{"formula": "Co8 Nb2 Ta1 W1", "sg": "P3m1", "case": "V(Co) (q = 0) defect (site 2 of 4), 36-site supercell", "xc": "r2SCAN+rVV10", "density of states within about 0.4 eV of the Fermi level [states/eV per atom]": 1.155, "spin polarisation near the Fermi level [%]": -19.31, "net spin moment of the cell [μB]": 34.7, "largest spin moment on one atom [μB]": 1.690}
{"formula": "Cr2 Ge1 Se6 V1", "sg": "R3", "xc": "BEEF-vdW", "density of states within about 0.4 eV of the Fermi level [states/eV per atom]": 0.429, "spin polarisation near the Fermi level [%]": 63.55, "largest spin moment on one atom [μB]": 2.898}
{"formula": "Zr2WMo3", "sg": "R-3m", "case": "neutral W-on-Zr antisite, 24-atom cell", "xc": "DFT (r2SCAN)", "density of states within about 0.4 eV of the Fermi level [states/eV per atom]": 0.550}
{"formula": "Zr5TaGe4", "sg": "P4/m", "case": "neutral Ge interstitial, 30-atom cell", "xc": "DFT (r2SCAN)", "density of states within about 0.4 eV of the Fermi level [states/eV per atom]": 0.486}